First-principles data

Formula, Space group, Method, Remark, Bulk-to-shear modulus ratio, P-wave velocity V_P [km s⁻¹], Transverse elastic wave velocity v_t [km s⁻¹], v_m [km s⁻¹], Θ_D [K], Lower limit of lattice thermal conductivity [W/(m K)]
cubic DyPdBi, F4̄3m, r2SCAN, -, 2.07, 3.69, 2.00, 2.23, 228, 0.50
Ti3Rh2Zn3, P-62m, r2SCAN, "metallic, and in good metals electrons carry most of the heat", 2.56, 5.40, 2.74, 3.07, 367, 0.98
tetragonal CaMg₆Zn₂, P4/mmm, r2SCAN, "metallic, and in good metals electrons carry most of the heat", 2.53, 4.93, 2.51, 2.81, 297, 0.69
Ba2MgGa4Ge3, P-4m2, r2SCAN, "metallic, and in good metals electrons carry most of the heat", 2.22, 3.76, 1.99, 2.23, 231, 0.52
tetragonal Ag₈Zn₄Bi, I4/mmm, r2SCAN, "metallic, and in good metals electrons carry most of the heat", 3.49, 3.67, 1.67, 1.88, 216, 0.58
InI2, Pnna, r²SCAN+rVV10, -, 2.32, 2.13, 1.11, 1.24, 106, 0.20
monoclinic Yb₅Pd₂, C2/c, r2SCAN, "metallic, and in good metals electrons carry most of the heat", 2.09, 2.68, 1.45, 1.62, 160, 0.34
orthorhombic ZrPd₃Au₂, Cmmm, r2SCAN, "metallic, and in good metals electrons carry most of the heat", 2.69, 4.35, 2.17, 2.43, 284, 0.74
Gd4B4O11F2, C2/c, r2SCAN, -, 2.14, 6.06, 3.25, 3.63, 497, 1.5
monoclinic Y₄Mg₅In, C2/m, r2SCAN, "metallic, and in good metals electrons carry most of the heat", 1.63, 4.73, 2.75, 3.05, 305, 0.64
BiMnGaO5, Pbam, r²SCAN+U, -, 2.16, 6.16, 3.29, 3.68, 485, 1.4
monoclinic Ba₂Ag₂SeS₂, C2/m, r²SCAN+rVV10, -, 2.45, 3.69, 1.90, 2.12, 208, 0.45
CaCu4ZnGa2, R-3m, r2SCAN, "metallic, and in good metals electrons carry most of the heat", 2.93, 4.22, 2.05, 2.30, 273, 0.74
tetragonal Sr₂Rh₃PdAs₄, P4̄m2, r2SCAN, "metallic, and in good metals electrons carry most of the heat", 3.14, 4.55, 2.15, 2.42, 270, 0.69
Ca2CuSi2, C2/m, r2SCAN, "metallic, and in good metals electrons carry most of the heat", 1.34, 6.15, 3.76, 4.15, 453, 1.0
tetragonal Sr₃Zn₂Ga, P4/mmm, r2SCAN, "metallic, and in good metals electrons carry most of the heat", 1.39, 3.66, 2.22, 2.45, 237, 0.47
triclinic NbVPd, P1̄, r2SCAN, "metallic, and in good metals electrons carry most of the heat", 3.60, 5.43, 2.44, 2.76, 330, 0.93
tetragonal AgMg₂InS₄, I4̄2m, r2SCAN, -, 3.32, 4.86, 2.25, 2.54, 263, 0.63
Zr2TiZnN, P4/mmm, r2SCAN, "metallic, and in good metals electrons carry most of the heat", 1.82, 6.48, 3.65, 4.06, 477, 1.2
trigonal Ca₃Mn₂Cu₂P₄, P3̄m1, r2SCAN, -, 1.40, 6.11, 3.69, 4.08, 457, 1.1
monoclinic strontium diazenide, C2/c, r2SCAN, "metallic, and in good metals electrons carry most of the heat", 1.76, 5.32, 3.02, 3.36, 402, 1.0
Ba2CaPd3O6, Fmmm, r2SCAN, -, 3.56, 4.30, 1.94, 2.19, 260, 0.73
tetragonal Sr₂ScNi₃As₄, P4̄m2, r2SCAN, "metallic, and in good metals electrons carry most of the heat", 1.89, 4.84, 2.70, 3.00, 336, 0.81
orthorhombic K₂Cu(CO₃)₂, Fdd2, r2SCAN, -, 2.55, 4.57, 2.32, 2.60, 321, 0.88
monoclinic RhPtZn₄, C2/m, r2SCAN, "metallic, and in good metals electrons carry most of the heat", 3.28, 4.47, 2.08, 2.34, 291, 0.83
Ti4VB6, Cmmm, r2SCAN, "metallic, and in good metals electrons carry most of the heat", 1.10, 10.4, 6.65, 7.31, 1018, 2.9
tetragonal MnNi₂Al₃, P4/mmm, r2SCAN, "metallic, and in good metals electrons carry most of the heat", 1.67, 6.47, 3.73, 4.14, 533, 1.4
rhombohedral Y₂MgNiO₆, R3̄, r²SCAN+U, -, 2.21, 6.85, 3.64, 4.07, 551, 1.6
monoclinic HfZr₂Ni₃PdAs₄, Pm, r2SCAN, "metallic, and in good metals electrons carry most of the heat", 2.16, 5.17, 2.77, 3.09, 362, 0.92
tetragonal Mg₄Pt₅Zn, P4/mmm, r2SCAN, "metallic, and in good metals electrons carry most of the heat", 2.13, 4.39, 2.36, 2.63, 316, 0.83
cubic TiCoPtGa, F4̄3m, r2SCAN, "metallic, and in good metals electrons carry most of the heat", 2.61, 5.10, 2.57, 2.88, 356, 0.98
monoclinic Ba₂Sr₃Ca₂, C2/m, r2SCAN, "metallic, and in good metals electrons carry most of the heat", 1.63, 2.85, 1.66, 1.84, 144, 0.24